PBEsol + Landauer transport gives the [1$\bar{1}$0]-axis Σ11 (113) symmetric tilt CSL boundary with aluminum solute atoms in body-centred cubic molybdenum (substitutional (Mo replaced), solute loading 1.01 atoms per nm²) (remark: the same calculation in r2SCAN missed its lab check on pure metals' clean boundaries; may not be converged) a specific resistance added to the clean boundary's of 0.035 fΩ m², a specific resistance of 0.852 fΩ m², a mean electron reflection probability of 51.8 % and a Landauer conductance per area of 0.6079 ×10¹⁵ S/m².
r2SCAN + Landauer transport predicts that Sc at the symmetric (10$\bar{1}$1)[1$\bar{2}$10] tilt GB in Ru (hcp) (substitutional (Ru replaced), solute loading 2.53 atoms per nm²) (remark: this method missed its lab check on pure metals' clean boundaries; may not be converged) has a specific resistance added to the clean boundary's of 0.212 fΩ m², a specific resistance of 0.496 fΩ m², a mean electron reflection probability of 44.6 % and a Landauer conductance per area of 0.8997 ×10¹⁵ S/m².